C4H18Cl6Hg3N2O2S2 (P-1, triclinic); r2SCAN+rVV10; average Bader volume of Cl 29.7 Å^3
Zr6Rb4CCl18 (C2/m, monoclinic); r2SCAN+rVV10; average Bader volume of Rb 28.3 Å^3; average Bader volume of Zr 12.8 Å^3; average Bader volume of C 15.7 Å^3; average Bader volume of Cl 31.4 Å^3
C10H16N4O2 (P-1, triclinic); r2SCAN+rVV10; average Bader volume of C 7.2 Å^3; average Bader volume of H 6.3 Å^3; average Bader volume of O 13.5 Å^3; average Bader volume of N 13.6 Å^3
Ir2AgF11 (I4/mcm, tetragonal); DFT (r2SCAN); average Bader volume of Ag 18.9 Å^3; average Bader volume of Ir 11.0 Å^3; average Bader volume of F 14.1 Å^3
PtPd6Hf (P4/mmm, tetragonal); DFT (r2SCAN); average Bader volume of Hf 12.2 Å^3; average Bader volume of Pd 15.6 Å^3; average Bader volume of Pt 17.4 Å^3
Na3Rb2CsI6 (C2/m, monoclinic); r2SCAN+rVV10; average Bader volume of Cs 39.7 Å^3; average Bader volume of Rb 30.4 Å^3; average Bader volume of Na 10.8 Å^3; average Bader volume of I 59.7 Å^3
Np2MgRb2Se6 (C2/m, monoclinic); r2SCAN+rVV10; average Bader volume of Rb 29.2 Å^3; average Bader volume of Mg 6.5 Å^3; average Bader volume of Np 20.2 Å^3; average Bader volume of Se 38.5 Å^3
Rh3Mn (Pmmn, orthorhombic); DFT (r2SCAN); average Bader volume of Mn 9.9 Å^3; average Bader volume of Rh 15.0 Å^3
Ni3Na2Cl8 (R-3m, rhombohedral); r2SCAN+U; average Bader volume of Na 9.5 Å^3; average Bader volume of Ni 10.3 Å^3; average Bader volume of Cl 28.2 Å^3
TaTi8AlCa10Si10O50 (P-1, triclinic); DFT (r2SCAN); average Bader volume of Ca 11.9 Å^3; average Bader volume of Al 3.2 Å^3; average Bader volume of Ti 6.7 Å^3; average Bader volume of Ta 8.8 Å^3; average Bader volume of Si 2.8 Å^3; average Bader volume of O 14.1 Å^3
CeRhSb (Pnma); DFT (r2SCAN); average Bader volume of Ce 20.8 Å^3; average Bader volume of Rh 22.2 Å^3; average Bader volume of Sb 24.7 Å^3
Ge3Te4 (C2/m, monoclinic); r2SCAN+rVV10; average Bader volume of Ge 18.6 Å^3; average Bader volume of Te 34.4 Å^3